1. boron at the coincidence interface of copper (111) with silicon-terminated 3C-SiC(111), one solute atom per 0.72 nm², matched at 13:9 surface cells, rotated by 13.9°, SiC strained by -1.4% and -1.4%: RPBE (remark: not checked against measurements; an idealized interface, with no sites tried inside the SiC) segregation energy from interstitial solution in bulk copper to the energetically most favourable site (negative if bound) -0.86 eV